DFT results

GGA-PBEsol run on Mn6C in P-31m finished: formation energy = -0.06 eV/atom